DFT results

r²SCAN gives Cs2H2P2O7 in C2/c a phonon cut-off frequency ν_max of 2747 cm⁻¹, a highest zone-centre LO frequency of 2712 cm⁻¹, a ⟨ω_ph⟩ of 611 cm⁻¹, a T_D derived from the average phonon frequency of 1172 K, a maximum phonon gap of 1200 cm⁻¹ and a ZPVE of 113.7 meV per atom.

r²SCAN gives YAsO3 in R3m (T = 600 K) a single-grain lattice thermal conductivity κ_l (a axis, 100 nm grain) of 3.0 W m-1 K-1, a lattice contribution to the thermal conductivity along b within one grain of size 100 nm of 3.0 W m-1 K-1 and a κ_L ∥ c (within one 100 nm grain) of 1.9 W m-1 K-1.

r²SCAN predicts that Ga2GeSe in I-42d has a combined compliance S11 + S12 (0 K) of 10.1 1/TPa, a S13 at 0 K of -4.37 1/TPa and a S33 at 0 K of 14.4 1/TPa.

r²SCAN predicts that CoNb4S8 in P6_3/mmc has a dω/dP of the highest-frequency phonon of 4.0 cm-1/GPa, a Grüneisen parameter γ_i of the highest-wavenumber mode of 0.68, a minimum of −∂ln ω_i/∂ln V over modes with ω_i ≥ 50 cm-1 of 0.33 and a B_0 of 72 GPa.

r²SCAN gives half-Heusler YAuSn a mean on-site force constant Φ_ii of Y of 131 N/m, a mean on-site force constant Φ_ii of Au of 110 N/m and a mean on-site force constant Φ_ii of Sn of 111 N/m.

r²SCAN predicts that cubic K2Sn2O3 has a NLO coefficient d_powder of 1.28 pm/V, a maximum SHG coefficient d for parallel pump and harmonic polarizations of 1.74 pm/V, a refractive index of 2.141 and a Miller's delta of 0.028 pm/V.

r²SCAN+rVV10 gives AuCN in P6mm a specific isochoric heat capacity c_v at T = 298 K of 0.251 J/(g K).

r²SCAN gives Mg6Sb2PN in Fm-3m (remark: has imaginary modes; without LO-TO splitting) a highest optical phonon frequency at Γ of 514 cm⁻¹.